First-principles data

The (010) face of La2PdCu in Amm2 (3.9 Å film) was studied in DFT-r2SCAN, where its average nearest-neighbor distance ⟨d_NN⟩ equals 2.847 Å, its vertical distance between the film's topmost and bottommost nuclei equals 2.753 Å and its minimum interatomic distance equals 2.771 Å. Ti-site Nb in MgTiPd in P4/nmm (1 in 8) was studied in DFT-r2SCAN, where its DOS within ~0.4 eV of E_F equals 0.530 states/eV per atom. Ti3Co2Si3 in Cmcm was studied in BEEF-vdW, where its DOS within ~0.4 eV of E_F equals 0.805 states/eV per atom. A neutral vacancy on the O sublattice (site 4 of 8) in lithium triniobate (LiNb3O8) in P1 (36-atom cell, from the pure elements) was studied in DFT-HSE06 (remark: doubtful: it includes the strain energy of another functional's geometry), where its ΔE_f equals 5.13 eV. GaPSe4 in P-42c was studied in DFT-r2SCAN, where its calculated largest energy gap near the Fermi level equals 1.707 eV and its calculated ε(lowest unoccupied) − ε(highest occupied) equals 1.707 eV. Sr-site Bi in tetragonal strontium titanium oxide in I4/mcm (1 in 8) was studied in DFT-r2SCAN (remark: doubtful), where its total spin moment per cell equals 0.451 μ_B and its max. atomic spin moment m_s equals 0.058 μ_B. Within rev-vdW-DF2, the (110) surface of Au2Al in Fm-3m (8.5 Å film) (remark: doubtful) is found to have a vacuum work function of 4.95 eV. Mg-site Sb in Mg2HgZnSe4 in I-42m (1 in 8) was studied in DFT-HSE06, where its calculated largest energy gap near the Fermi level equals 0.933 eV and its calculated ε(lowest unoccupied) − ε(highest occupied) equals 0.000 eV. A neutral Cu-on-Mn antisite in Ti4MnCu in P4/mmm (24-atom cell) was studied in DFT-r2SCAN, where its average outward displacement of the defect's nearest neighbors equals 0.064 Å and its maximum host-atom displacement equals 0.064 Å. TiNb3MoNi in I4/mmm was studied in HSEsol (remark: doubtful: the cell and its end members may not have kept one structure), where its enthalpy of mixing ΔH_mix from the P4/mmm end members Ti4MoNi and Nb4MoNi equals -59.87 meV/atom. Within DFT-r2SCAN, the (110) face of Rh4Co in I4/m (4.2 Å film) is found to have a vacuum work function of 4.54 eV. Within DFT-PBEsol, the neutral H interstitial in Y2MnNiO6 in C2/m (40-atom cell) is found to have a total spin moment per cell of 21 μ_B and a max. atomic spin moment m_s of 2.641 μ_B. Within N12, the (11-20) surface of PtAg2Cu4 in R3m (6.8 Å film) is found to have a DOS within ~0.2 eV of E_F of 0.405 states/eV per atom. AgInTe2 in P-4m2 was studied in r²SCAN+SOC, where its calculated ε(lowest unoccupied) − ε(highest occupied) equals 0.062 eV. Within EAM (force field), the (101) face of PtPd3Au2 in P4/mmm (13.6 Å film) is found to have an E_surf of 1.64 J m⁻². The (110) face of Cr5Ir in P4/mmm (6.0 Å film) was studied in DFT-PBEsol (remark: doubtful), where its magnetic moment equals 0.26 μB/atom. The (001) face of CuIn2Sb2 in P2_1/c (8.4 Å film) was studied in PET-OMAD-S (machine-learned potential), where its E_surf equals 0.46 J m⁻². Within BEEF-vdW, the (100) face of RhNiP in P4/nmm (5.2 Å film) is found to have an ionization potential (IP) of 5.15 eV. The (110) face of Mg2Rh3In in P4/mmm (8.9 Å film) was studied in r²SCAN+SOC, where its vacuum work function equals 4.38 eV. Within DFT-r2SCAN, the (11-20) face of SnSi3CGe3 in R3m (5.7 Å film) is found to have a DOS within ~0.2 eV of E_F of 0.452 states/eV per atom. Within mTASK, Rb2InGaAs2O in Cm is found to have a conduction-band effective mass of 0.35 m₀. Ca2AuCuP2 in P-6m2 was studied in DFT-HSE06 (remark: doubtful: the average over energy may be far from the value at the Fermi level itself, and can even change the other way), where its DOS within ~0.4 eV of E_F equals 0.145 states/eV per atom. Within r²SCAN+D3(BJ), the (110) surface of ZrCu2Zn in Fm-3m (8.7 Å film) is found to have a vacuum work function of 3.93 eV. GaBN2 in P3m1 was studied in GW (G0W0@r²SCAN), where its calculated direct band gap equals 5.018 eV. Within SevenNet-l3i5 (machine-learned potential), a neutral Ni vacancy in TiNiSi4 in C2/m (36-atom cell, from the pure elements) is found to have a ΔE_f of 1.59 eV. P substituting for O (site 2 of 4) in UI2O8 in P21/c (1 in 32) was studied in DFT-PBEsol, where its calculated largest energy gap near the Fermi level equals 0.570 eV and its calculated ε(lowest unoccupied) − ε(highest occupied) equals 0.332 eV. A neutral Sb vacancy in Au3InSbBi in P21/m (24-atom cell) was studied in rev-vdW-DF2, where its DOS within ~0.4 eV of E_F equals 0.426 states/eV per atom. Within DFT-HSE06, BiSbSi3S9 in P63 is found to have a calculated electronic band gap of 2.91 eV. Within DFT-HSE06, Ta-site Hf (site 2 of 2) in calciotantite (CaTa4O11) (1 in 8) (remark: doubtful) is found to have a substitution energy of 1.31 eV. SrLaAg2Ge2 in P-3m1 was studied in PET-OMAD-S (machine-learned potential) (remark: doubtful: it relaxed to a cell whose proportions differ from the given one's by over 8%), where its compression modulus equals 58 GPa. Rb4KH5 in R-3m was studied in OFR2 (remark: doubtful), where its conduction-band effective mass equals 0.51 m₀. Nb-site W in Cr3Si-type Nb3Rh (8.33% W) was studied in DFT-r2SCAN, where its DOS within ~0.4 eV of E_F equals 0.863 states/eV per atom.